formula & case & theory & remark & result \\
\hline
the reaction Cu(hfac)(cod)* → Cu(CF3C(O)CC(CF3)O)(cod)* + H* on Cu(111) & cod: 1,5-cyclooctadiene, hfac: hexafluoroacetylacetonate & harmonic transition-state theory on optB88-vdW//rev-vdW-DF2 & the same calculation in rev-vdW-DF2 missed its lab check on barriers; only an estimate, as no saddle converged & log10 of the forward rate constant in s⁻¹ at 200 °C 1.2; log10 of the forward rate constant in s⁻¹ at 300 °C 3.3; log10 of the forward rate constant in s⁻¹ at 400 °C 4.7; log10 of the reverse reaction rate per site in s⁻¹ at unit coverages and 300 °C 6.1; log10 of the probability of reaction per surface impingement from the gas at 300 °C -3.2 \\
Hacac* → acac* + H* on the Rh(111) surface & Hacac: acetylacetone (enol), acac: acetylacetonate & harmonic transition-state theory on optB88-vdW//rev-vdW-DF2 & the same calculation in rev-vdW-DF2 missed its lab check on barriers & log10 of the forward rate constant in s⁻¹ at 200 °C 6.0; log10 of the forward rate constant in s⁻¹ at 300 °C 7.3; log10 of the forward rate constant in s⁻¹ at 400 °C 8.1; log10 of the reverse reaction rate per site in s⁻¹ at unit coverages and 300 °C 4.9; log10 of the probability of reaction per surface impingement from the gas at 300 °C 0.0 \\
cleavage of hydrogen from surface-bound CH₂C, with CHC and H both staying adsorbed, on NiSi₂(111) terminated by silicon & - & harmonic transition-state theory on rev-vdW-DF2 & this method missed its lab check on barriers & log10 of the forward rate constant in s⁻¹ at 200 °C -0.1; log10 of the forward rate constant in s⁻¹ at 300 °C 2.4; log10 of the forward rate constant in s⁻¹ at 400 °C 4.2; log10 of the reverse reaction rate per site in s⁻¹ at unit coverages and 300 °C 6.9 \\
the reaction SiHCl3* → SiCl3* + H* on Si-terminated tetragonal MoSi2(112) & - & harmonic transition-state theory on optB88-vdW//rev-vdW-DF2 & the same calculation in rev-vdW-DF2 missed its lab check on barriers & log10 of the forward rate constant in s⁻¹ at 200 °C 6.8; log10 of the forward rate constant in s⁻¹ at 300 °C 7.7; log10 of the forward rate constant in s⁻¹ at 400 °C 8.3; log10 of the reverse reaction rate per site in s⁻¹ at unit coverages and 300 °C -2.5; log10 of the probability of reaction per surface impingement from the gas at 300 °C -4.2 \\
elementary step CH₃CHCH* → CH₂CHCH* + H* on the Si-terminated (011) surface of PtSi (axes b < a < c) & - & harmonic transition-state theory on RPBE//rev-vdW-DF2 & - & log10 of the forward rate constant in s⁻¹ at 200 °C 2.4; log10 of the forward rate constant in s⁻¹ at 300 °C 4.0; log10 of the forward rate constant in s⁻¹ at 400 °C 5.2; log10 of the reverse reaction rate per site in s⁻¹ at unit coverages and 300 °C 0.1 \\
CH₃* dissociation to CH₂* + H* on the Al₃Sc(111) surface exposing both Al and Sc & - & harmonic transition-state theory on r2SCAN+rVV10//rev-vdW-DF2 & the same calculation in rev-vdW-DF2 missed its lab check on barriers & log10 of the forward rate constant in s⁻¹ at 200 °C 3.5; log10 of the forward rate constant in s⁻¹ at 300 °C 5.1; log10 of the forward rate constant in s⁻¹ at 400 °C 6.3; log10 of the reverse reaction rate per site in s⁻¹ at unit coverages and 300 °C 1.3 \\
MoO₂(NH₃)* → MoO₂* + NH₃* on the Mo/N-terminated β-Mo₂N(001) surface & - & harmonic transition-state theory on optB88-vdW//rev-vdW-DF2 & the same calculation in rev-vdW-DF2 missed its lab check on barriers & log10 of the forward rate constant in s⁻¹ at 200 °C 6.4; log10 of the forward rate constant in s⁻¹ at 300 °C 7.5; log10 of the forward rate constant in s⁻¹ at 400 °C 8.3 \\
the reaction Ti(CH3)* + H* → Ti* + CH4* on Si-terminated C54-TiSi2(111) & - & harmonic transition-state theory on optB88-vdW//rev-vdW-DF2 & the same calculation in rev-vdW-DF2 missed its lab check on barriers; the saddle is only one stage's, and another may be higher; DFT didn't follow the whole path & log10 of the site-normalized forward rate constant in s⁻¹ at unit coverages, 200 °C 7.5; log10 of the site-normalized forward rate constant in s⁻¹ at unit coverages, 300 °C 8.3; log10 of the site-normalized forward rate constant in s⁻¹ at unit coverages, 400 °C 8.9; log10 of the reverse reaction rate per site in s⁻¹ at unit coverages and 300 °C 7.6 \\
CHNH₂* dissociation to CHNH* + H* on the CoAl(110) surface exposing both Al and Co & - & harmonic transition-state theory on r2SCAN+rVV10//rev-vdW-DF2 & the same calculation in rev-vdW-DF2 missed its lab check on barriers; the slab's lower magnetic state isn't used & log10 of the forward rate constant in s⁻¹ at 200 °C 6.2; log10 of the forward rate constant in s⁻¹ at 300 °C 7.5; log10 of the forward rate constant in s⁻¹ at 400 °C 8.4; log10 of the reverse reaction rate per site in s⁻¹ at unit coverages and 300 °C -3.0 \\
cleavage of chlorine from surface-bound AlH₂Cl, with AlH₂ and Cl both staying adsorbed, on Al₃Ti(110) terminated by aluminum & - & harmonic transition-state theory on optB88-vdW//rev-vdW-DF2 & the same calculation in rev-vdW-DF2 missed its lab check on barriers & log10 of the forward rate constant in s⁻¹ at 200 °C 9.6; log10 of the forward rate constant in s⁻¹ at 300 °C 10.2; log10 of the forward rate constant in s⁻¹ at 400 °C 10.6; log10 of the reverse reaction rate per site in s⁻¹ at unit coverages and 300 °C 12.3; log10 of the probability of reaction per surface impingement from the gas at 300 °C 0.0 \\
SiClCH₃(ads) → CH₃(ads) + SiCl(ads) on Mo₃Si(110) with Si termination & - & harmonic transition-state theory on r2SCAN+rVV10//rev-vdW-DF2 & the same calculation in rev-vdW-DF2 missed its lab check on barriers & log10 of the forward rate constant in s⁻¹ at 200 °C -1.0; log10 of the forward rate constant in s⁻¹ at 300 °C 1.4; log10 of the forward rate constant in s⁻¹ at 400 °C 3.0; log10 of the reverse reaction rate per site in s⁻¹ at unit coverages and 300 °C 2.4 \\
CHNH₂(a) → CNH₂(a) + H(a) on the Mo(110) facet & - & harmonic transition-state theory on RPBE//rev-vdW-DF2 & - & log10 of the forward rate constant in s⁻¹ at 200 °C 10.5; log10 of the forward rate constant in s⁻¹ at 300 °C 10.9; log10 of the forward rate constant in s⁻¹ at 400 °C 11.3; log10 of the reverse reaction rate per site in s⁻¹ at unit coverages and 300 °C 5.4 \\
ligand dissociation step Ru(acac)(CO)₂(ad) → acac(ad) + Ru(CO)₂(ad) on the (10-15) facet of Ru & acac: acetylacetonate & harmonic transition-state theory on r2SCAN+rVV10//rev-vdW-DF2 & the same calculation in rev-vdW-DF2 missed its lab check on barriers; the barrier may be far too high, as the path may not begin at the reactant's lowest pose; DFT didn't follow the whole path & log10 of the forward rate constant in s⁻¹ at 200 °C 3.7; log10 of the forward rate constant in s⁻¹ at 300 °C 5.4; log10 of the forward rate constant in s⁻¹ at 400 °C 6.6; log10 of the reverse reaction rate per site in s⁻¹ at unit coverages and 300 °C 1.0 \\
the reaction HCHO* → HCO* + H* on Co/Si-terminated CoSi2(110) & - & harmonic transition-state theory on RPBE//rev-vdW-DF2 & - & log10 of the forward rate constant in s⁻¹ at 200 °C 4.4; log10 of the forward rate constant in s⁻¹ at 300 °C 6.0; log10 of the forward rate constant in s⁻¹ at 400 °C 7.0; log10 of the reverse reaction rate per site in s⁻¹ at unit coverages and 300 °C 10.9; log10 of the probability of reaction per surface impingement from the gas at 300 °C -0.5 \\
the reaction Ta(NH)Br4* → Ta(NH)Br3* + Br* on N-terminated ε-TaN(10-11) & - & harmonic transition-state theory on rev-vdW-DF2 & this method missed its lab check on barriers & log10 of the forward rate constant in s⁻¹ at 200 °C 12.0; log10 of the forward rate constant in s⁻¹ at 300 °C 12.0; log10 of the forward rate constant in s⁻¹ at 400 °C 12.1; log10 of the reverse reaction rate per site in s⁻¹ at unit coverages and 300 °C 1.9 \\
SiCl₃CH₃(ads) → CH₃(ads) + SiCl₃(ads) on TaSi₂(10-12) with Si termination & - & harmonic transition-state theory on optB88-vdW//rev-vdW-DF2 & the same calculation in rev-vdW-DF2 missed its lab check on barriers & log10 of the forward rate constant in s⁻¹ at 200 °C -5.4; log10 of the forward rate constant in s⁻¹ at 300 °C -2.4; log10 of the forward rate constant in s⁻¹ at 400 °C -0.3; log10 of the reverse reaction rate per site in s⁻¹ at unit coverages and 300 °C -5.0; log10 of the probability of reaction per surface impingement from the gas at 300 °C -14.1 \\